First-principles data

monoclinic In8As2PSb5 (Cm)
functional: r²SCAN
average volume per atom: 32.3 Å^3/atom

monoclinic NaAuSe2 (P2_1/c), (010) surface, 8.4 Å slab
functional: HISS
ionisation energy: 5.47 eV

hexagonal W3MoS6Se2 (P-6m2), neutral missing selenium atom (v_Se), 36 atoms per supercell
functional: evGW0@r²SCAN
computed max. energy gap near E_F: 0.869 eV
computed E_LUMO − E_HOMO: 0.869 eV

NpCu2Ge2 (I4/mmm), Ag substituting for Cu, 1 in 10
functional: r²SCAN
remark: doubtful: the cells may be in different spin or electronic states, so their differences needn't come from the stated change
average DOS within approximately ±0.4 eV of the Fermi level: 0.313 states/eV per atom
spin polarization around the Fermi energy: 31.83 %